Simulation summary

formula	space group	measured	functional	result
Ca2MgAsP	Cmc21, #36	-	r²SCAN	electron DOS mass m_de 0.54 mₑ; conduction band effective density of states N_c at 300 K 1e+19 cm⁻³; splitting between the lowest and second-lowest conduction bands 1.01 eV; effective mass of holes 0.81 mₑ; density-of-states mass m_d* for holes 1.2 mₑ; N_v at 300 K 3.1e+19 cm⁻³
Sr4Cu2WMoO12	P4/m, #83	-	HSE	calculated E_g 3.13 eV
La3PrZr4O14	R-3m, #166	-	r²SCAN	cell volume per atom 14.3 A^3/atom
C11H11N3S2	P-1, #2	-	r2SCAN+rVV10	cell volume per atom 10.0 A^3/atom
CaMg2Cu2Sn2	R-3m, #166	-	r²SCAN	average volume of calcium atoms by Bader partitioning 15.4 Å^3; average volume of magnesium atoms by Bader partitioning 7.0 Å^3; average volume of copper atoms by Bader partitioning 21.8 Å^3; average volume of tin atoms by Bader partitioning 38.1 Å^3
KPaVO5	C2/c, #15	-	r²SCAN	calculated E_g 0.26 eV
AgScTe3	P21/m, #11	-	r2SCAN+rVV10	Drude plasma frequency 0.79 eV; rms electron group velocity at E_F 2.73 ×10⁵ m/s; ρλ 245 ×10⁻¹⁶ Ω m²; minimum plasma frequency 0.22 eV; maximum Drude plasma frequency 1.07 eV; ρλ product along the best axis 157 ×10⁻¹⁶ Ω m²
LiTl2GdCl6	P-1	LiTl2GdCl6 (phase not stated): density = 4.75 g/cm³ (single crystal, 10% Ce-doped)	r2SCAN+rVV10	formation energy relative to the convex hull 29 meV per atom; cohesion energy 3.84 eV atom⁻¹; ρ_calc 4.94 g/cm³; DFT+SOC formation energy -1.956 eV atom⁻¹